Computed values

Task: estimate the r2SCAN+rVV10//rev-vdW-DF2 result for the cyclic fragment cyclo[CH(CH₂CH₃)CH₂CH₂CH₂CH₂] on Ru/Si-terminated RuSi(110) with CsCl-type structure (remark: the same calculation in rev-vdW-DF2 missed its lab check on binding energies).
Answer: free energy of adsorption with harmonic vibrational contributions at 200 °C and 10 Pa 0.38 eV, free energy of adsorption with harmonic vibrational contributions at 300 °C and 10 Pa 0.65 eV and free energy of adsorption with harmonic vibrational contributions at 400 °C and 10 Pa 0.92 eV